With HSE06, we obtain for monoclinic La2ZnSi (No. 11) a density of states within about 0.2 eV of the Fermi level of 0.586 states/eV per atom. Calculations on a (100)-oriented surface of tetragonal PrCuSb2 (No. 129) (4.3 Å film) with PBEsol yield a calculated band gap of 0.00 eV. With optPBE-vdW, we obtain for monoclinic Ti15Te10Br2 (No. 8) (close pair) (remark: doubtful: it includes the strain energy of another functional's geometry) an interaction energy of the pair (negative for attraction) of 0.020 eV. With OFR2, we obtain for monoclinic Ag4HgGe2S7 (No. 9) (remark: doubtful: it includes the strain energy of another functional's geometry) a formation energy of -0.28 eV per atom. With r2SCAN+rVV10, we obtain for Cu-site Pd (next to 4 Ag and 8 Al) in orthorhombic AgCu3Al12 (No. 69) (1 in 6) a substitution energy of -1.33 eV. With PBEsol, we obtain for a (100)-oriented surface of tetragonal CaIrNiP2 (No. 119) (3.9 Å film) a density of states within about 0.2 eV of the Fermi level of 0.703 states/eV per atom. With HISS, we obtain for Mg2AgGaSe4 (I-42m) a calculated band gap of 2.92 eV. With mBEEF, we obtain for K-site Ba (next to 4 F and 2 H) in tetragonal K2HF (No. 123) (1 in 16) (remark: doubtful) a net spin moment of the cell of 0.999 μB. Calculations on a neutral missing Ga atom (7-fold site) in cubic Ni3Ga7 (No. 229) (40-atom cell, Ga-rich) with PBEsol yield a formation energy of 2.04 eV. Calculations on a (11-20)-oriented surface of rhombohedral NiAgAl3 (No. 160) (4.2 Å film) with HSE12s yield a calculated band gap of 0.00 eV. With PBEsol, we obtain for monoclinic Sr3CaAu2Zn6 (No. 6) a density of states within about 0.4 eV of the Fermi level of 0.584 states/eV per atom. Calculations on a (11-20)-oriented surface of rhombohedral FrNbF6 (No. 148) (12.2 Å film) with r²SCAN yield a surface energy of 0.10 J/m². Calculations on a (0001)-oriented surface of hexagonal Rh3Pt (No. 194) (8.8 Å film) with TASK yield a work function of 4.97 eV. Calculations on a (110)-oriented surface of tetragonal YInBi2 (No. 123) (5.9 Å film) with OFR2 yield a work function of 3.92 eV. Calculations on monoclinic TiGeO4 (No. 12) with r²SCAN yield a volume of 10.9 Å³ per atom. With PBEsol, we obtain for orthorhombic Ti2VSi6 (No. 21) a formation energy of -0.64 eV per atom. With HSE06, we obtain for P-site Te in hexagonal Ti2PBi (No. 194) (1 in 8) (remark: doubtful: it includes the strain energy of another functional's geometry) a substitution energy of 2.09 eV. Calculations on Pb-site Sn in monoclinic lead titanate (PbTiO3) (No. 11) (1 in 6) with DD-RSH-CAM yield a calculated widest gap near the Fermi level of 3.994 eV and a calculated gap between filled and empty levels of 3.994 eV. Calculations on Ge-site Si (site 3 of 3) in orthorhombic ordered Sn0.25Ge0.75O2 (No. 47) (1 in 9) with r²SCAN yield a lattice constant a of 2.941 Å, a lattice constant b of 6.320 Å, a lattice constant c of 6.386 Å, a mean distance from the doped site to its 6 nearest neighbours of 1.823 Å and a change in volume per atom of -1.346 %. Calculations on Si-site P (site 1 of 4) in rhombohedral ordered Sn0.2Si0.8C (No. 160) (6.25% P) with r²SCAN yield a lattice constant a of 3.175 Å, a lattice constant c of 39.09 Å, a mean distance from the doped site to its 4 nearest neighbours of 1.873 Å and a change in volume per atom of -0.315 %. Calculations on a (100)-oriented surface of orthorhombic CsTlCu2Cl4 (No. 23) (18.4 Å film) with LDA yield an electron affinity of 3.04 eV. With r²SCAN, we obtain for a (010)-oriented surface of monoclinic BiSb3Te6 (No. 11) (4.3 Å film) an electron affinity of 3.98 eV. Calculations on a neutral missing Se atom (site 7 of 8) in monoclinic Ti2NbMoSe8 (No. 8) (24-atom cell) with r2SCAN+rVV10 (remark: doubtful: the cells may be in different spin or electronic states, so their differences needn't come from the stated change) yield a density of states within about 0.4 eV of the Fermi level of 0.458 states/eV per atom and a largest spin moment on one atom of 0.449 μB. With PBEsol, we obtain for a (110) thin film of Mg2Rh (about 11 Å thick, with In for the outermost Mg) a mean distance to the nearest neighbour of 2.653 Å, a height between the outermost atoms of 9.272 Å and a distance from a replaced site to the nearest atom of the rest of the film of 2.727 Å.